According to BEEF-vdW on rev-vdW-DF2 geometries, an ordered monolayer of the carboxylic acid C13H23F3O2 (R-COOH → RCOO* + H*, R = 12,12,12-trifluorododecyl, H* on a surface anion) on bare (101) surface of anatase TiO$_2$ (remark: not checked against measurements; a small difference, which magnifies errors) has a reaction energy ΔE$_r$ per molecule inserted into the monolayer (from 2.58 to 3.45 molecules/nm², negative if downhill) of -2.0 eV.

At the BEEF-vdW on rev-vdW-DF2 geometries level, an ordered monolayer of the thiol C11H24S (R-SH → RS* + H*, R = undecyl, H* on a surface anion) on bare wurtzite ZnO(10-10) (remark: not checked against measurements; a small difference, which magnifies errors) shows a reaction energy ΔE$_r$ per molecule inserted into the monolayer (from 2.98 to 3.98 molecules/nm², negative if downhill) of -2.0 eV and a reaction energy ΔE$_r$ per molecule inserted into the monolayer (from 3.98 to 4.47 molecules/nm², negative if downhill) of -1.6 eV.